Simulation summary

Q: What does MACE-MPA-0 (machine-learned potential) give for Cu2SnSiO6 (space group R3) (remark: without LO-TO splitting)?
A: The highest zone-center phonon is 634 cm⁻¹.

Q: What does DFT-PBE give for Co4NiPd3 (space group Amm2, orthorhombic)?
A: The density of states within about 0.2 eV of the Fermi level is 1.002 states/eV per atom, the spin polarisation near the Fermi level is -71.13 % and the largest spin moment on one atom is 1.859 μB.